## interstitial H near the interface of HfO2 on In-terminated InP(001), 1.3 Å into the InP from interface 2, the lower cation-terminated (001) face of InP against HfO2, bonded to 1 O at charge +1, bonded to 1 Hf + 1 In at charge -1
HSE06 results
remark: one site in one model; this method missed its lab check
Fermi-contact term A_iso for In-115, atom of highest spin density, q = 0: 2317.9 MHz